First-principles data

When BiSnIn4Au6 [C2/m] is calculated with DFT (PBE), the average DOS within approximately ±0.4 eV of the Fermi level is 0.394 states/eV per atom.
We ran revPBE on Ta2CS [Amm2] (+0.8% biaxial strain in the (001) plane) (remark: doubtful: the average over energy may be far from the value at the Fermi level itself, and can even change the other way) and found that its average DOS within approximately ±0.4 eV of the Fermi level is 0.327 states/eV per atom.
We ran r2SCAN meta-GGA on B3AlN3As [P3m1] and found that its average DOS within approximately ±0.4 eV of the Fermi level is 0.097 states/eV per atom.
When AlTa4C3 [P63/mmc] is calculated with r²SCAN+SOC, the average DOS within approximately ±0.4 eV of the Fermi level is 0.294 states/eV per atom.
We ran rev-vdW-DF2 on Ni2PdCoSi8 [Cm] (+1.6% biaxial strain in the (001) plane, other dimensions held) and found that its average DOS within approximately ±0.4 eV of the Fermi level is 0.236 states/eV per atom.
We ran DFT (PBEsol) on Pd9FeMn2 [P4/mmm] (remark: doubtful) and found that its average DOS within approximately ±0.4 eV of the Fermi level is 0.851 states/eV per atom and its spin polarisation near the Fermi level is -11.69 %.
We ran DFT-LDA on MoTiTe4 [P-3m1] and found that its average DOS within approximately ±0.4 eV of the Fermi level is 0.435 states/eV per atom.
We ran DFT-LDA on Ta3SbSe10 [P4mm] and found that its average DOS within approximately ±0.4 eV of the Fermi level is 0.390 states/eV per atom.